First-principles data

## Ca3Pd4P4 [Pmmm]
r²SCAN results
volume: 18.2 Å³/atom

## NaNi4Zn8 [I4/mmm]
r²SCAN results
volume: 13.7 Å³/atom

## magnesium bismuth nitride Mg$_{2}$BiN [R$\bar{3}$m]
r²SCAN results
volume: 17.6 Å³/atom

## Ti$_{3}$Tc$_{2}$Ag intermetallic [P4/mmm]
r2SCAN+rVV10 results
volume: 15.5 Å³/atom